First-principles data

crystal & case & method & remark & result \\
\hline
aqueous H2O2 oxidation of the Ge-Si bond in a Ge(OSiH3)(SiH3)2-SiH3 cluster representing SiGe with a native oxide layer & extra explicit H2O: 3, etchant: 1 mol/L, path: alternative to lowest found, mechanism: multistep oxidation & ωB97M-V/SMD//B3LYP-D4 & this method missed its lab check; ωB97M-V's barriers for Ge and SiGe are far above those from measured etch rates & activation free energy at 25 °C (largest rise from the reactants or any earlier minimum) 105.0 kJ mol⁻¹ \\
gas-phase reaction Al(N(CH3)2)F2 → Al(N(CH3)2)F + F & - & PBE0-D3(BJ) & not checked against measurements & enthalpy change for the reaction at 298 K 629.1 kJ mol⁻¹; reaction entropy change, ΔSr, at 298 K and 1 bar 146 J/(mol K) \\